{"formula": "SiO₂(101) (α-cristobalite, single SiOH: 4.9 nm⁻²)", "case": "N atom (in H2MgN; bonded to 2 H and Mg) of the adsorbed product of the step O-Mg(C5H5)* + NH3 → O-Mg(NH2)* + CpH (earlier: MgCp2 binds at O-H and loses Cp as CpH), adsorbed at a surface density of 0.61 × 10¹⁴ per cm²", "xc": "PBEsol ΔSCF on r2SCAN+rVV10 geometries", "remark": "not checked against measurements; the product may have lower forms", "ΔE_B(N 1s) relative to N bound to 3 H in NH₃(g) [eV]": -3.08}
{"formula": "β-Si3N4(0001) with 6.0 NH2 and 6.0 NH per nm²", "case": "N atom (in C2H10HfN3; bonded to 2 H and Hf; one of 2 alike) of the adsorbed product of the step N-Hf(NH2)(NMe2)2* + NH3 → N-Hf(NH2)2(NMe2)* + HNMe2 (earlier: Hf(NMe2)4 binds at N-H and loses NMe2 as HNMe2, then NH3 replaces the grafted group's NMe2 with NH2, releasing HNMe2), coverage 0.67 per nm²", "xc": "PBEsol ΔSCF on r2SCAN+rVV10 geometries", "remark": "not checked against measurements; the product may have lower forms", "ΔE_B(N 1s) relative to N bound to 3 H in NH₃(g) [eV]": -4.43}